{"formula": "HfO2", "sg": "Pca21", "case": "Si on Hf's site next to interstitial O", "xc": "r²SCAN", "remark": "some electrons of Si_Hf–O_i(-4) may be the host's own", "binding energy (positive if they attract) (Si_Hf(-2) + O_i(-2) → Si_Hf–O_i(-4)) [eV]": 0.30}